{"formula": "ScAlN2", "sg": "P3m1, no. 156", "case": "neutral N self-interstitial, relative to the pure elements, supercell of 36 atoms", "xc": "GGA-PBEsol", "formation energy [eV]": 2.45}